When a (11-20)-oriented film of Bi (roughly 9 angstroms thick) is calculated with PBEsol (remark: doubtful), the electronic density of states near the Fermi level (within about 0.2 eV) is 0.253 states/eV per atom.
When the (100) surface plane of monoclinic Pd2PtCo3O6 in C2/m, monoclinic (thickness t = 19.0 Å) is calculated with r2SCAN, the electronic density of states near the Fermi level (within about 0.2 eV) is 0.283 states/eV per atom.
When the (100) surface plane of tetragonal Fe2PtPd in I4/mmm, tetragonal (thickness t = 3.8 Å) is calculated with r2SCAN+rVV10, the electronic density of states near the Fermi level (within about 0.2 eV) is 0.722 states/eV per atom, the spin polarization near E_F is -64.76 % and the largest on-site spin moment is 3.323 μB.
We ran PBEsol on orthorhombic PdNiSi2 in Pmn21, orthorhombic and found that its electronic density of states near the Fermi level (within about 0.2 eV) is 0.290 states/eV per atom, its modulus of rigidity (Hill average) is 70.36 GPa and its E_VRH is 186.3 GPa.
We ran PBE on a (110)-oriented film of NbO (~8 Å thick, outermost Nb replaced by Ru) and found that its electronic density of states near the Fermi level (within about 0.2 eV) is 0.703 states/eV per atom.
When a (101)-oriented film of NiFe (~8 Å thick, outermost Fe replaced by Ru) is calculated with WC, the electronic density of states near the Fermi level (within about 0.2 eV) is 1.207 states/eV per atom, the spin polarization near E_F is -9.03 % and the largest on-site spin moment is 2.643 μB.
When a freestanding sheet of 2H-TaS2 (4L) is calculated with PBE, the electronic density of states near the Fermi level (within about 0.2 eV) is 0.735 states/eV per atom.
When tetragonal In4GaAs2Bi3 in I-4m2, tetragonal is calculated with r2SCAN (remark: doubtful), the electronic density of states near the Fermi level (within about 0.2 eV) is 0.064 states/eV per atom.
When the (110) surface plane of diamond cubic Sn (H-terminated 14.1 Å slab) is calculated with LDA (remark: doubtful), the electronic density of states near the Fermi level (within about 0.2 eV) is 0.017 states/eV per atom.
When a (100) film of TiSi (about 10 Å thick) is calculated with vdW-DF2, the electronic density of states near the Fermi level (within about 0.2 eV) is 0.579 states/eV per atom.
When the (110) surface plane of orthorhombic Ta2GaAl in Pmmm, orthorhombic (thickness t = 11.6 Å) is calculated with PBEsol, the electronic density of states near the Fermi level (within about 0.2 eV) is 0.530 states/eV per atom.
When a (111)-oriented film of Ni (~14 Å thick, outermost Ni replaced by Ru) is calculated with LDA, the electronic density of states near the Fermi level (within about 0.2 eV) is 1.592 states/eV per atom, the spin polarization near E_F is -33.37 % and the largest on-site spin moment is 0.524 μB.
When the (110) surface of AuGaAl in F-43m (8.6 Å film) is calculated with PBE, the electronic density of states near the Fermi level (within about 0.2 eV) is 0.430 states/eV per atom.
We ran PBEsol on a sheet of Pt2SSeTe2 in P3m1 (2 layers) and found that its electronic density of states near the Fermi level (within about 0.2 eV) is 0.299 states/eV per atom.
When a (100)-oriented film of WGeSi (roughly 8 angstroms thick) is calculated with PBEsol, the electronic density of states near the Fermi level (within about 0.2 eV) is 0.552 states/eV per atom.
We ran PBE on the (010) surface of MnP-type PdSi in Pnma (6.9 Å film) and found that its electronic density of states near the Fermi level (within about 0.2 eV) is 0.409 states/eV per atom.